{"compound": "acetic acid adsorbed on amorphous SiO2 with 4.1 Si-CH3 per nm²", "system": "coverage 0.69 per nm², reacted: C3H7O2 (with CH3 from the surface, on Si)", "method": "HSE06-D3//r²SCAN+rVV10", "remark": "not checked against measurements; one small patch, and a learned potential made the glass; other products may be lower", "reactive adsorption energy relative to the gas-phase molecule (negative = exothermic) [eV]": -1.07}
{"compound": "HCHO on a Si(100)-(2×1) slab whose dimer atoms each carry one H", "system": "coverage 0.85 per nm², reacted: CH3O (with H from the surface, on Si)", "method": "rev-vdW-DF2//r²SCAN+rVV10", "remark": "not checked against measurements; other products may be lower", "reactive adsorption energy relative to the gas-phase molecule (negative = exothermic) [eV]": -1.91}